First-principles data

At the HSE06 level, Au2ZnCaBa (I-4m2, #119) shows a DOS near EF (about ±0.2 eV) of 0.509 states/eV per atom. At the PBEsol+D3(BJ) level, BaCd2 (Fd-3m) shows a DOS near EF (about ±0.2 eV) of 0.958 states/eV per atom.